DFT results

At the r²SCAN level, S at the Σ5 (210)[001] symmetric tilt grain boundary in bcc Mo (substituting on the most open Mo site, one solute atom per 0.89 nm²) (remark: this method missed its lab check) shows a segregation energy relative to a substitutional site in bulk Mo (negative = favorable segregation) of -0.79 eV. According to r²SCAN, Mg at the Mo(110)/TiN(111) coincidence interface with Ti-terminated TiN (substituting on the most compressed Mo site, one solute atom per 0.98 nm², matched at 14:13 surface cells, rotated by 0.8°, TiN strained by 0.2% and -2.7%) (remark: not checked against measurements; an idealized interface, with no sites tried inside the TiN) has a segregation energy relative to a substitutional site in bulk Mo (negative = favorable segregation) of 0.30 eV. According to r²SCAN, W solute at the CSL-matched Mo(110)‖Ti(0001) interface (substituting on the most open Mo site, one solute atom per 1.05 nm², matched at 15:14 surface cells, rotated by 0.4°, Ti strained by 1.4% and -0.6%) (remark: not checked against measurements; an idealized interface, with no sites tried inside the Ti; the partner has distorted; a lower, rearranged form isn't counted) has a segregation energy relative to a substitutional site in bulk Mo (negative = favorable segregation) of 0.08 eV. At the r²SCAN level, Al at the Mo(110)/N-terminated wurtzite AlN(000-1) coincidence interface (one solute atom per 0.84 nm², matched at 6:5 surface cells, rotated by 19.5°, AlN strained by 1.4% and -0.6%) (remark: not checked against measurements; an idealized interface, with no sites tried inside the AlN) shows a solute binding energy at the most stable site relative to a substitutional site in bulk Mo, negative if bound of -0.14 eV. At the r²SCAN level, Re at the Mo(110)/α-Al2O3(0001) coincidence interface with Al-terminated α-Al2O3 (one solute atom per 0.77 nm², matched at 11:4 surface cells, rotated by 7.1°, Al2O3 strained by 2.4% and -3.9%) (remark: not checked against measurements; an idealized interface, with no sites tried inside the Al2O3; the cell's two interfaces act on each other across the thin layer) shows a solute binding energy at the most stable site relative to a substitutional site in bulk Mo, negative if bound of -0.34 eV. At the r²SCAN level, Si segregant at the O-terminated Mo(110)/SiO2(0001) coincidence interface (SiO2 as α-quartz) (substituting on the most compressed Mo site, one solute atom per 1.19 nm², matched at 17:6 surface cells, rotated by 4.7°, SiO2 strained by -0.9% and -4.3%) (remark: not checked against measurements; an idealized interface, with no sites tried inside the SiO2; the partner has distorted) shows a segregation energy relative to a substitutional site in bulk Mo (negative = favorable segregation) of 0.09 eV. According to r²SCAN, W at the coincidence interface of Mo(110) with bcc Ta(110) (substituting on the most compressed Mo site, one solute atom per 0.63 nm², matched at 9:8 surface cells, rotated by 19.5°, Ta strained by 1.1% and 1.1%) (remark: not checked against measurements; an idealized interface, with no sites tried inside the Ta; an atom of the conductor has entered the other material) has a segregation energy relative to a substitutional site in bulk Mo (negative = favorable segregation) of 0.00 eV. At the r²SCAN level, Al solute at the CSL-matched Mo(110)‖Ru(0001) interface (substituting on the most compressed Mo site, one solute atom per 1.05 nm², matched at 15:16 surface cells, rotated by 24.7°, Ru strained by 3% and 0.9%) (remark: not checked against measurements; an idealized interface, with no sites tried inside the Ru) shows a segregation energy relative to a substitutional site in bulk Mo (negative = favorable segregation) of -0.16 eV. At the r²SCAN level, Si at the coincidence interface of Mo(110) with β-Si3N4(0001) (substituting for Mo 1.2 Å from the interface plane, one solute atom per 1.05 nm², matched at 15:2 surface cells, rotated by 19.5°, Si3N4 strained by 3.6% and 1.5%) (remark: not checked against measurements; an idealized interface, with no sites tried inside the Si3N4) shows a segregation energy relative to a substitutional site in bulk Mo (negative = favorable segregation) of -0.54 eV.